Relaxed structures from a DFT study of Au on Ga's site at the Ga core of the 90° Shockley partial in GaAs (F-43m)

They can include metastable forms and reference structures, such as a clean host or a free molecule. Learned potentials proposed many of the starting structures, and made any amorphous part.

The defect in the dipole's cell (As288AuGa287, charge +3, net moment 1 μB), relaxed in r2SCAN:
576
Lattice="19.6274 -19.6999 0.0151 21.968 19.6999 -0.0305 0 0 16.0337" pbc="T T T"
Ga 22.736 -15.99 0.009
As 15.681 -13.535 0.009
Ga 18 -12.712 0.01
As 10.979 -10.266 0.021
As 17.967 -10.252 0.006
Ga 20.285 -9.435 0.004
As 20.321 -6.976 0.002
As 27.199 -6.978 -0.001
Ga 22.638 -6.152 -0.001
Ga 29.504 -6.193 0.018
Ga 8.618 -6.121 0.016
As 22.758 -3.692 -0.005
As 29.563 -3.738 0.01
As 8.553 -3.642 0.023
Ga 3.836 -2.869 0.012
As 3.541 -0.408 0.036
Ga 14.357 0.649 0.015
As 35.45 2.822 0
As 7.631 2.911 0.017
As 21.131 2.873 -0.011
Ga 23.471 3.712 -0.012
Ga 37.761 3.707 -0.015
Ga 16.633 3.751 -0.005
As 30.6 6.097 0.028
As 16.692 6.184 0.003
As 23.58 6.166 -0.006
Ga 32.938 6.943 -0.002
Ga 12.14 7.008 -0.012
Ga 19.002 6.989 -0.005
Ga 25.915 6.977 -0.001
As 12.137 9.431 -0.006
As 19.021 9.435 0.001
As 25.953 9.441 -0.004
Ga 14.437 10.219 0.028
Ga 21.324 10.265 -0.008
Ga 28.281 10.259 0.009
As 21.289 12.721 -0.012
As 28.265 12.733 -0.005
Ga 16.695 13.468 -0.011
Ga 23.595 13.544 -0.015
As 23.496 16.003 -0.026
Ga 18.858 16.798 -0.024
Ga 8.085 0.476 0.101
Ga 30.586 3.612 0.082
As 14.409 12.653 0.068
Ga 31.875 -3.013 0.214
As 32.435 -0.625 0.723
As 34.731 -0.618 1.737
As 12.238 -3.625 1.907
As 28.785 -0.475 1.945
Ga 24.317 0.429 1.924
Ga 11.058 0.69 1.918
As 16.992 -16.819 2.005
Ga 19.294 -15.985 2.009
As 19.172 -13.534 2.008
As 26.036 -13.485 1.998
Ga 14.471 -12.753 2.014
Ga 21.474 -12.712 2.008
As 14.464 -10.269 2.007
As 21.437 -10.258 2.005
As 28.299 -10.223 1.999
Ga 30.614 -9.49 2.007
Ga 9.813 -9.416 2.029
Ga 16.798 -9.442 2.011
Ga 23.736 -9.429 2.005
As 30.607 -7.068 2.008
As 16.836 -6.97 2.012
As 23.765 -6.978 2.002
As 9.824 -6.921 2.02
Ga 19.174 -6.158 2.006
Ga 26.068 -6.166 2
Ga 12.173 -6.111 1.965
As 5.044 -3.668 2.026
As 19.297 -3.695 2.006
As 26.161 -3.712 1.995
Ga 35.111 -3.035 2.006
Ga 14.649 -2.879 1.972
Ga 21.638 -2.86 1.994
Ga 28.467 -2.93 2.01
As 15.073 -0.424 2.034
As 21.954 -0.412 1.971
Ga 17.443 0.428 1.994
Ga 39.298 0.431 1.954
As 4.239 2.877 2.005
As 17.693 2.875 1.999
As 24.629 2.873 1.981
As 10.897 3.078 2.001
Ga 34.158 3.565 2.006
Ga 20.018 3.705 1.994
Ga 27.006 3.667 1.993
Ga 6.473 3.783 1.993
Ga 13.21 3.809 2.041
As 27.084 6.135 1.997
As 34.102 6.065 1.993
As 13.259 6.229 2.008
As 20.122 6.157 2
Ga 29.434 6.931 2.038
Ga 15.57 6.988 2.015
Ga 22.437 6.99 1.998
Ga 8.678 7.057 1.977
As 15.579 9.421 2.026
As 22.474 9.447 1.998
As 29.459 9.42 2.013
Ga 17.874 10.242 2.007
Ga 24.791 10.271 1.998
As 17.837 12.689 2.004
As 24.77 12.733 1.992
Ga 20.124 13.525 1.992
Ga 27.089 13.566 1.999
As 20.018 15.979 1.978
Ga 22.299 16.817 1.973
As 21.998 19.276 1.956
Ga 32.894 -6.294 2.115
Ga 7.361 -2.792 2.055
Ga 4.681 0.438 2.053
As 31.708 2.768 2.135
As 32.858 -3.866 2.239
As 7.085 -0.327 2.179
Ga 31.032 0.395 2.45
As 11.786 -0.438 3.894
As 38.099 -0.429 3.902
Ga 27.636 0.404 3.898
Ga 35.708 0.413 3.872
As 20.439 -16.825 4.015
Ga 22.72 -15.986 4.023
As 15.678 -13.546 4.013
As 22.613 -13.539 4.016
Ga 17.999 -12.721 4.012
Ga 24.894 -12.704 4.018
As 10.98 -10.278 4.026
As 17.97 -10.261 4.011
As 24.858 -10.263 4.011
Ga 27.147 -9.454 4.008
Ga 13.304 -9.416 4.01
Ga 20.287 -9.441 4.009
As 20.322 -6.982 4.006
As 27.154 -7.027 4.007
As 13.326 -6.926 3.998
Ga 29.465 -6.325 4.012
Ga 22.636 -6.153 4.005
Ga 15.677 -6.127 4.014
Ga 8.664 -6.04 4.03
As 29.459 -3.913 3.999
As 36.246 -3.764 4.028
As 15.772 -3.65 4.022
As 22.751 -3.697 3.998
As 8.676 -3.525 4.035
Ga 3.79 -2.879 4.013
Ga 11.14 -2.851 3.956
Ga 18.155 -2.86 4.006
Ga 25.067 -2.873 3.994
As 3.462 -0.422 3.993
As 18.47 -0.41 4.037
As 25.331 -0.421 3.968
Ga 1.138 0.423 3.98
Ga 20.842 0.425 3.994
As 28.143 2.825 4.021
As 14.296 2.902 4.004
As 21.14 2.872 3.994
As 35.423 2.853 3.992
As 7.551 3.018 4.016
Ga 16.604 3.711 4.013
Ga 23.481 3.704 3.988
Ga 37.761 3.695 3.973
Ga 9.792 3.905 4.043
As 16.682 6.155 4.015
As 23.59 6.163 3.996
As 9.826 6.308 3.98
Ga 32.939 6.928 4.006
Ga 12.133 7.04 4.013
Ga 18.988 6.973 4.005
Ga 25.923 6.981 3.998
As 19.014 9.42 4.005
As 12.132 9.46 4.01
As 25.966 9.451 3.998
Ga 14.443 10.208 4.039
Ga 21.314 10.254 4.002
Ga 28.297 10.283 4.009
As 21.278 12.708 3.997
As 28.301 12.77 3.999
Ga 16.696 13.487 4.016
Ga 23.579 13.531 3.992
As 23.465 15.986 3.982
Ga 18.862 16.819 3.975
Ga 14.063 0.466 4.076
Ga 30.569 3.603 4.13
As 30.594 6.089 4.07
As 14.428 12.632 4.077
Ga 31.669 -3.04 4.242
Ga 8.072 0.635 4.283
As 31.151 -0.637 4.77
Ga 10.264 0.632 5.424
As 28.845 -0.621 5.757
As 34.79 -0.48 5.922
Ga 39.262 0.419 5.923
As 10.931 2.951 5.945
As 16.963 -16.827 6.015
Ga 19.271 -15.996 6.019
As 19.159 -13.542 6.021
As 26.032 -13.488 6.035
Ga 14.51 -12.714 6.02
Ga 21.462 -12.719 6.022
As 21.427 -10.265 6.018
As 14.485 -10.245 6.012
As 28.298 -10.222 6.016
Ga 30.607 -9.467 6.031
Ga 9.814 -9.421 6.029
Ga 16.814 -9.43 6.013
Ga 23.726 -9.438 6.016
As 16.85 -6.966 6.007
As 23.751 -6.99 6.013
As 30.605 -7.042 6.037
As 9.825 -6.927 6.028
Ga 19.183 -6.153 6.009
Ga 26.054 -6.193 6.013
Ga 12.169 -6.092 6.02
As 4.995 -3.711 6.011
As 19.304 -3.694 6.003
As 26.122 -3.75 6.008
As 12.228 -3.599 6.03
Ga 28.424 -3.025 5.984
Ga 21.642 -2.862 6.003
Ga 35.087 -2.943 6.015
Ga 7.292 -2.825 6.015
Ga 14.634 -2.801 6.049
As 21.945 -0.413 6.003
Ga 4.461 0.421 6.037
Ga 24.279 0.439 5.988
As 4.216 2.88 6.017
As 17.701 2.867 6.013
As 24.606 2.881 6.003
Ga 20.02 3.696 6.001
Ga 26.969 3.693 5.997
Ga 34.24 3.681 6.035
Ga 6.462 3.776 6.034
Ga 13.216 3.756 6.007
As 34.156 6.143 6.009
As 13.255 6.191 5.998
As 20.123 6.151 6.007
As 27.071 6.153 6.01
Ga 15.559 6.978 6.022
Ga 22.437 6.978 6.001
Ga 29.417 6.958 6.046
Ga 8.679 7.054 5.996
As 15.577 9.414 6.039
As 22.469 9.434 6.004
As 29.453 9.435 6.02
Ga 17.875 10.229 6.01
Ga 24.785 10.251 6.002
As 17.845 12.672 6.008
As 24.751 12.71 5.996
Ga 20.123 13.531 5.999
Ga 27.064 13.532 5.995
As 20.013 15.988 5.985
Ga 22.294 16.824 5.984
As 21.992 19.284 5.954
Ga 32.903 -6.282 6.091
As 6.739 -0.408 6.056
Ga 17.333 0.426 6.061
As 31.91 2.82 6.148
As 32.872 -3.851 6.17
As 14.947 -0.346 6.179
Ga 32.559 0.44 6.455
As 10.124 -0.422 7.64
Ga 10.804 -2.807 7.922
As 25.492 -0.418 7.926
Ga 27.891 0.418 7.89
Ga 35.943 0.387 7.881
Ga 9.847 3.813 7.942
As 20.428 -16.827 8.029
Ga 22.71 -15.988 8.029
As 15.681 -13.538 8.029
As 22.617 -13.535 8.029
Ga 18 -12.714 8.028
Ga 24.893 -12.672 8.028
As 10.98 -10.27 8.035
As 17.968 -10.254 8.022
As 24.874 -10.23 8.024
Ga 13.311 -9.435 8.02
Ga 20.285 -9.435 8.022
Ga 27.17 -9.414 8.019
As 13.352 -6.955 8.002
As 20.321 -6.976 8.017
As 27.197 -6.973 8.022
Ga 29.505 -6.192 8.035
Ga 8.589 -6.149 8.028
Ga 15.698 -6.15 8.015
Ga 22.637 -6.15 8.017
As 36.237 -3.791 8.003
As 8.499 -3.688 8.02
As 15.818 -3.687 8.01
As 22.757 -3.689 8.009
As 29.564 -3.737 8.027
Ga 3.806 -2.878 8.024
Ga 18.179 -2.871 8.013
Ga 25.077 -2.858 8.006
As 18.499 -0.423 8.023
As 38.246 -0.436 7.965
Ga 1.108 0.417 8.033
Ga 7.861 0.41 8.038
Ga 20.831 0.426 8.002
As 35.45 2.821 8.019
As 7.623 2.885 7.992
As 21.132 2.871 8.012
As 28.179 2.855 7.978
As 14.367 3.012 8.009
Ga 23.468 3.708 8.008
Ga 37.761 3.705 8.005
Ga 16.649 3.768 8.011
As 30.599 6.096 8.044
As 9.832 6.236 7.974
As 16.713 6.197 8.021
As 23.577 6.161 8.012
Ga 32.938 6.94 8.014
Ga 12.13 7.01 7.995
Ga 19.01 7 8.012
Ga 25.909 6.969 8.016
As 12.133 9.432 8.005
As 19.026 9.443 8.017
As 25.944 9.429 8.012
Ga 14.433 10.22 8.042
Ga 28.27 10.242 8.024
Ga 21.324 10.266 8.008
As 21.283 12.719 8.004
As 28.243 12.708 8.006
Ga 16.695 13.47 8.006
Ga 23.585 13.538 8.001
As 23.474 15.993 7.991
Ga 18.86 16.8 7.995
As 3.454 -0.424 8.079
Ga 30.586 3.611 8.098
As 14.408 12.655 8.084
Ga 31.877 -3.012 8.23
Ga 13.871 0.634 8.226
As 32.438 -0.624 8.739
Ga 11.6 0.661 9.187
As 34.732 -0.618 9.755
As 12.222 -3.57 9.884
Ga 24.327 0.43 9.94
As 10.982 2.963 9.901
As 16.988 -16.82 10.031
Ga 19.289 -15.985 10.035
As 19.17 -13.534 10.031
As 26.046 -13.509 10.015
Ga 14.47 -12.755 10.034
Ga 21.47 -12.71 10.03
As 14.465 -10.271 10.03
As 21.436 -10.256 10.025
As 28.303 -10.242 10.014
Ga 30.612 -9.492 10.018
Ga 9.815 -9.417 10.041
Ga 16.799 -9.445 10.027
Ga 23.734 -9.426 10.027
As 30.606 -7.07 10.025
As 16.841 -6.976 10.026
As 23.764 -6.975 10.021
As 9.827 -6.924 10.024
Ga 19.176 -6.16 10.023
Ga 26.067 -6.162 10.02
Ga 12.169 -6.072 9.971
As 5.016 -3.691 10.035
As 19.303 -3.699 10.021
As 26.16 -3.709 10.013
Ga 35.112 -3.036 10.024
Ga 21.641 -2.86 10.012
Ga 28.467 -2.93 10.027
Ga 14.658 -2.819 9.988
As 28.784 -0.474 9.96
As 21.972 -0.413 9.984
Ga 17.435 0.422 10.043
Ga 39.292 0.43 9.992
As 4.239 2.875 10.017
As 17.7 2.871 10.019
As 24.63 2.874 10.001
Ga 34.157 3.565 10.024
Ga 20.014 3.702 10.018
Ga 27.007 3.667 10.011
Ga 6.489 3.751 9.963
Ga 13.217 3.86 9.969
As 27.084 6.135 10.014
As 34.101 6.065 10.011
As 20.123 6.155 10.017
As 13.273 6.267 10.013
Ga 8.692 7.031 9.97
Ga 15.581 7.006 10.021
Ga 22.435 6.987 10.016
As 15.586 9.435 10.04
As 22.47 9.443 10.015
As 29.46 9.418 10.028
Ga 17.879 10.251 10.022
Ga 24.786 10.262 10.015
As 17.839 12.695 10.022
As 24.758 12.723 10.008
Ga 20.126 13.527 10.011
Ga 27.074 13.545 10.011
As 20.017 15.98 10
Ga 22.298 16.816 9.998
As 21.99 19.274 10.011
Ga 32.893 -6.295 10.131
Ga 7.335 -2.853 10.057
As 15.115 -0.394 10.06
Ga 4.613 0.431 10.074
Ga 29.434 6.931 10.055
As 7.008 -0.392 10.158
As 31.707 2.768 10.152
As 32.857 -3.867 10.256
Ga 31.032 0.395 10.465
As 11.499 -0.35 11.496
Ga 11.096 -2.789 11.932
As 38.089 -0.431 11.931
Ga 27.641 0.405 11.916
Ga 35.701 0.413 11.893
Ga 9.893 3.83 11.922
As 20.453 -16.824 12.037
Ga 22.737 -15.986 12.038
As 15.676 -13.547 12.033
As 22.619 -13.539 12.034
Ga 17.997 -12.721 12.032
Ga 24.904 -12.714 12.027
As 10.979 -10.275 12.042
As 17.969 -10.262 12.029
As 24.864 -10.271 12.027
Ga 27.153 -9.463 12.019
Ga 13.299 -9.403 12.024
Ga 20.285 -9.441 12.028
As 20.323 -6.983 12.024
As 27.155 -7.034 12.023
As 13.32 -6.907 12.004
Ga 29.466 -6.328 12.029
Ga 22.636 -6.152 12.023
Ga 8.662 -6.068 12.033
Ga 15.68 -6.135 12.024
As 29.458 -3.915 12.016
As 36.245 -3.766 12.047
As 15.776 -3.667 12.019
As 22.754 -3.697 12.016
As 8.673 -3.563 12.025
Ga 3.807 -2.887 12.038
Ga 18.16 -2.869 12.022
Ga 25.07 -2.87 12.013
As 18.535 -0.424 12.035
As 25.337 -0.418 11.986
Ga 1.159 0.425 12.028
Ga 20.884 0.426 12.015
Ga 13.86 0.461 11.978
As 28.145 2.827 12.038
As 14.252 2.899 11.969
As 21.145 2.874 12.016
As 35.42 2.854 12.011
As 7.627 3.009 11.996
Ga 16.571 3.698 12.009
Ga 23.483 3.706 12.009
Ga 37.758 3.695 11.995
As 16.675 6.148 12.024
As 23.591 6.164 12.015
As 9.851 6.259 11.969
Ga 32.939 6.93 12.024
Ga 12.139 7.045 12.012
Ga 18.983 6.969 12.018
Ga 25.924 6.981 12.016
As 19.014 9.419 12.021
As 25.965 9.449 12.015
As 12.131 9.464 12.026
Ga 21.315 10.254 12.019
Ga 28.296 10.278 12.024
As 21.28 12.709 12.015
As 28.297 12.762 12.011
Ga 16.696 13.486 12.034
Ga 23.583 13.531 12.012
As 23.475 15.987 12.004
Ga 18.861 16.818 11.996
As 3.5 -0.426 12.06
Ga 8.048 0.625 12.142
Ga 30.569 3.605 12.148
As 30.594 6.091 12.088
Ga 14.445 10.208 12.052
As 14.427 12.632 12.095
Ga 31.669 -3.041 12.259
As 31.15 -0.638 12.786
Au 10.408 0.578 13.471
As 28.846 -0.622 13.775
As 34.781 -0.483 13.939
Ga 39.262 0.421 13.943
As 16.969 -16.825 14.032
Ga 19.28 -15.995 14.036
As 19.162 -13.541 14.038
As 26.055 -13.503 14.039
Ga 14.506 -12.71 14.036
Ga 21.465 -12.719 14.038
As 21.429 -10.265 14.034
As 14.482 -10.24 14.023
As 28.308 -10.24 14.022
Ga 30.611 -9.471 14.05
Ga 9.816 -9.417 14.048
Ga 16.812 -9.432 14.03
Ga 23.728 -9.439 14.027
As 16.849 -6.969 14.021
As 23.752 -6.991 14.028
As 9.826 -6.92 14.042
Ga 19.183 -6.159 14.027
Ga 26.055 -6.195 14.027
Ga 12.161 -6.064 14.02
As 26.122 -3.751 14.025
As 5.038 -3.689 14.034
As 19.309 -3.7 14.019
As 12.199 -3.552 14.019
Ga 28.423 -3.025 14.001
Ga 7.364 -2.854 14.024
Ga 14.624 -2.861 14.041
Ga 21.648 -2.863 14.021
Ga 35.084 -2.944 14.033
As 14.972 -0.4 13.993
As 21.967 -0.416 14.026
Ga 4.615 0.438 14.049
Ga 17.389 0.43 14.01
Ga 24.294 0.441 14.011
As 4.265 2.883 14.024
As 17.679 2.873 14.017
As 24.612 2.883 14.021
As 10.891 3.041 13.98
Ga 20.013 3.701 14.017
Ga 26.974 3.696 14.015
Ga 6.519 3.759 14.042
Ga 13.19 3.764 13.957
As 34.154 6.145 14.027
As 13.251 6.203 14.012
As 20.12 6.154 14.022
As 27.074 6.156 14.028
Ga 8.704 7.028 13.986
Ga 15.561 6.978 14.027
Ga 22.438 6.983 14.019
As 22.474 9.44 14.021
As 29.455 9.44 14.038
Ga 17.876 10.227 14.026
Ga 24.792 10.26 14.02
As 17.846 12.671 14.025
As 24.767 12.723 14.014
Ga 20.126 13.53 14.017
Ga 27.086 13.546 14.014
As 20.018 15.987 14.004
Ga 22.302 16.823 14.005
As 21.995 19.282 13.98
As 30.605 -7.045 14.056
Ga 32.902 -6.284 14.109
As 7.005 -0.391 14.106
Ga 34.237 3.683 14.053
Ga 29.419 6.962 14.065
As 15.576 9.414 14.055
As 32.87 -3.853 14.188
As 31.909 2.82 14.166
Ga 32.554 0.44 14.473
As 10.53 -0.316 15.881
Ga 27.894 0.418 15.91
Ga 35.937 0.388 15.894
As 20.451 -16.824 16.036
As 22.627 -13.537 16.038
Ga 24.903 -12.674 16.032
As 24.878 -10.233 16.031
Ga 13.309 -9.429 16.03
Ga 27.175 -9.421 16.025
As 13.344 -6.947 16.006
Ga 15.695 -6.159 16.028
As 36.235 -3.793 16.019
As 15.817 -3.692 16.017
Ga 18.182 -2.876 16.023
Ga 25.079 -2.86 16.023
Ga 10.884 -2.796 16.007
As 18.494 -0.425 16.012
As 25.496 -0.419 15.95
As 38.236 -0.439 15.976
Ga 1.161 0.422 16.025
Ga 20.836 0.427 16.009
As 28.182 2.855 15.996
As 14.279 3.032 16.021
Ga 9.83 3.865 15.991
As 9.833 6.279 16.009
